| crystal | symmetry | functional | result |
|---|---|---|---|
| Ti3B2C2 | R-3m | r²SCAN | electrical resistivity at 300 K 9.2 μΩ-cm |
| GeNi₂P₅ | C2/m | r²SCAN | square root of the Fermi-surface average of v_F² 3.20 10⁵ m/s |